DFT results

DFT-PBEsol gives KCl(001) surface (thickness t = 15.6 Å) an electron affinity χ of 1.2 eV. As measured, KCl (Fm-3m) has an electron affinity of 0.38 eV (single crystal, additively coloured crystal with K colloids, 300-450 C, assuming metal work function 2.2 eV, electronic conductivity temperature dependence). DFT (r2SCAN) predicts that a nanosheet of SnGeSe₂ [No. 26] (3 ML) (remark: doubtful) has an electron affinity χ of 4.4 eV.